Calculated properties

- Ni3Pt2B2 [C2/m], (001) surface: RPBE H adsorption energy (RPBE) -0.44 eV
- (110)-oriented LiCu2Si surface [Fm-3m, No. 225]: RPBE H adsorption energy (RPBE) -0.39 eV
- TbPd2Si2 [I4/mmm, No. 139]: RPBE H adsorption energy (RPBE) -0.25 eV